DFT results

Crystal, Space group, Case, Method, Remark, Result
SnSi3O8, P3, -, DFT-HSE06, -, maximum phonon frequency at Γ (simulation cell) 1235 cm^-1
rhombohedral Ga4Al4NAs7, "R3m, rhombohedral", -, DFT-PBEsol, -, heat of formation -0.30 eV atom⁻¹
rhombohedral AsSb3Se2Te4, "R3m, rhombohedral", -, HSE06+D3(BJ), doubtful: it includes the strain energy of another functional's geometry, heat of formation -0.13 eV atom⁻¹
tetragonal Ba3BeN2O, "P4/mmm, tetragonal", -, DFT-r2SCAN, -, density ρ 5.340 g/cc; average distance from each atom to its closest neighbor 2.185 Å; cell length a 4.053 Å; lattice parameter c 8.803 Å; d_avg (Ba site to first-shell neighbours) 2.838 Å
tetragonal ZrTiAg, "I4mm, tetragonal", uniaxial strain ∥ [100]: +2%, DFT-HSE06, -, softest optical mode frequency at q = 0 (negative if unstable) 122.9 cm^-1
tetragonal MnZn3Se4, "P-42m, tetragonal", -, MACE-MPA-0 (machine-learned potential), -, heat of formation -0.65 eV atom⁻¹
BaMg2Zn2, Cmmm, -, DFT-r2SCAN, without LO-TO splitting, highest Γ-point phonon frequency 211 cm^-1
IrNi2MgB, P4/mmm, on the lattice of IrNi2InB, optB86b-vdW, -, DOS near EF (about ±0.2 eV) 0.250 states/eV per atom; largest atomic spin magnetic moment 0.000 Bohr magnetons